Computed values

triclinic RbSO₄F (P1̄, no. 2) was studied in r²SCAN, where its computed largest Eg near the Fermi energy equals 3.538 eV and its computed occupied-unoccupied gap equals 3.538 eV.